The reaction GeH4(g) + H* → GeH3* + H2(g) (exchange with a surface group; the two bonds swap partners) at a surface Si atom on strained Si(001)-2x1:H (+3.0% in-plane, negative for compression) (2.51 nm² cell) was studied in transition-state theory on rev-vdW-DF2//r²SCAN+rVV10 (remark: not checked against measurements; a lower path may exist), where its log10 of the reaction rate per free site in s⁻¹ from the gas at 1 Torr and 400 °C equals -12.6, its log10 of the reaction rate per free site in s⁻¹ from the gas at 1 Torr and 600 °C equals -8.8, its log10 of the reaction rate per free site in s⁻¹ from the gas at 1 Torr and 800 °C equals -6.3, its log10 of the reaction rate per free site in s⁻¹ from the gas at 1 Torr and 1000 °C equals -4.6 and its log10 of the rate constant in s⁻¹ from the adsorbed state at 400 °C equals -4.9.
The reaction O-H* + SiCl4 → O-SiCl3* + HCl (first ligand exchange) on α-cristobalite SiO2(101) with 4.9 single silanols per nm² (1.63 nm² cell) was studied in transition-state theory on RPBE//r²SCAN+rVV10 (remark: r2SCAN+rVV10 missed its lab check on barriers), where its log10 of the reaction rate per free site in s⁻¹ from the gas at 1 Torr and 100 °C equals -18.6, its log10 of the reaction rate per free site in s⁻¹ from the gas at 1 Torr and 200 °C equals -14.5, its log10 of the reaction rate per free site in s⁻¹ from the gas at 1 Torr and 300 °C equals -11.8 and its log10 of the reaction rate per free site in s⁻¹ from the gas at 1 Torr and 400 °C equals -9.9.